A two-dimensional (2D) nanosheet of In<sub>2</sub>GaSe<sub>3</sub> (+0.5% uniaxial strain along a shortest lattice vector) was studied in PBEsol, where its electron band mass equals 0.17 m0.

Within PBE, tetragonal SnHfO<sub>2</sub>S in P4/mmm, tetragonal is found to have an electron band mass of 0.14 m0.

monoclinic ordered Hf<sub>1.5</sub>Ti<sub>1.5</sub>N<sub>2</sub>O<sub>3</sub> in Cm, monoclinic (-1.2% biaxial strain in the (001) plane) was studied in PBEsol, where its electron band mass equals 0.90 m0.

orthorhombic HfSi<sub>2</sub>O<sub>6</sub> in C222, orthorhombic (at 2 GPa) was studied in LDA, where its electron band mass equals 0.56 m0.

Within LDA, tetragonal RbInS<sub>2</sub> in I-42d, tetragonal (at 4.5 GPa) is found to have an electron band mass of 0.29 m0.

Within PBEsol, Sr2HfTiO6 in P4/mmm (-0.5% biaxial strain in the (100) plane) is found to have an electron band mass of 0.61 m0.

orthorhombic TlGaSeTe in Fmmm, orthorhombic was studied in PBEsol (remark: doubtful: the gap is so narrow that the bands may be inverted), where its electron band mass equals 0.48 m0.

Within LDA+U, orthorhombic ordered Hf<sub>0.75</sub>Ti<sub>0.25</sub>O<sub>2</sub> in C222, orthorhombic (+1% biaxial strain in the (001) plane) is found to have an electron band mass of 0.91 m0.

Within LDA, ScBN2 in P3m1 (on the lattice of AlBN2) is found to have an electron band mass of 0.87 m0.

tetragonal Pb<sub>2</sub>ZrSnO<sub>6</sub> in P4mm, tetragonal was studied in revTPSS, where its electron band mass equals 0.34 m0.

Within PBEsol, rutile (titanium dioxide) (+2.4% biaxial strain in the (110) plane, other dimensions held) (remark: doubtful) is found to have an electron band mass of 0.92 m0. As measured, unstrained TiO2 (anatase, I41/amd) has an electron mass of 1 m_e (single crystal).

monoclinic ordered Ge<sub>0.75</sub>Si<sub>0.25</sub>O<sub>2</sub> in C2, monoclinic (+0.8% biaxial strain in the (010) plane) was studied in PBE, where its electron band mass equals 0.53 m0.

zinc-blende GaP in F-43m was studied in PBE+D3(BJ), where its electron band mass equals 0.31 m0. In the lab, it shows an electron mass of 0.35 m_e (zincblende, X minimum).

Within revTPSS, tetragonal ordered Ba<sub>0.5</sub>Sr<sub>0.5</sub>HfO<sub>3</sub> in P4/mmm, tetragonal (+2% biaxial strain in the (001) plane) is found to have an electron band mass of 0.49 m0.

Within LDA, tetragonal ordered PbZr<sub>0.5</sub>Ti<sub>0.5</sub>O<sub>3</sub> in P4/mmm, tetragonal (at 5 GPa) (remark: doubtful) is found to have an electron band mass of 0.68 m0.

trigonal ordered Cd<sub>0.75</sub>Mg<sub>0.25</sub>Se<sub>0.75</sub>Te<sub>0.25</sub> in P3m1, trigonal (+0.5% uniaxial strain along [11-20]) was studied in GLLB-SC, where its electron band mass equals 0.13 m0.